HSE06 predicts that a (100)-oriented slab of ZrTiAg (around 9 angstroms thick, outermost silver swapped out for mercury) has a net magnetic moment of 0.1 μB/atom.
PBEsol predicts that a (001)-oriented slab of Y$_{3}$Ag$_{8}$ (approx. thickness: 11 Å, orientation: {210} (parent cubic basis), substitution: Cu for outermost Ag) has a work function of 3.6 eV.
optB86b-vdW predicts that a substitutional nitrogen impurity at the oxygen site (N$_{O}$) in BeCdO$_{2}$ (space group I-42d, tetragonal) (doped with 12.5% nitrogen) has a net spin moment of the cell of 1 μB and a largest spin moment on one atom of 0.450 μB.
MACE-MPA-0 (machine-learned potential) gives MgSc$_{4}$AgZn$_{2}$ (space group C2/m, monoclinic) a volume of 20 Å³/atom.